First-principles data

| Formula | Symmetry | Theory | Magnetization M [Bohr magnetons per atom] |
|---|---|---|---|
| Mn3N2 | R-3c | DFT (PBEsol) | 0.7 |